DFT results

amorphous TiO2 with adsorbed O-Mo(PhEt)(PhEt·H)* (OH density 4.1 per nm²) from the addition of bis(ethylbenzene)molybdenum to O-H* with no gas-phase byproduct, H2 adsorbed, supercell area of 1.46 nm² by r2SCAN+rVV10 (remark: one patch of a glass that a learned potential made; the precursor's own reaction is doubtful) -> difference in cell dipole moment, after minus before adsorption (positive if its positive end points outward) -0.01 e Å, ΔZPE for adsorption 0.04 eV, harmonic ΔS of adsorption at 250 °C and 1 bar -62 J/(mol K)